Simulation summary

LaF3(0001), ligand transfer F* + SnCl4 → Cl* + SnFCl3, which hands Cl to a top La atom (originally bonded to 9 F), 1.33 nm² cell; r2SCAN+rVV10; transition-state Bader charge of the reacting La atom 2.33 e; transition-state Bader charge of the reacting F atom -0.80 e; transition-state Bader charge of the reacting Sn atom 2.35 e; transition-state Bader charge of the reacting Cl atom -0.69 e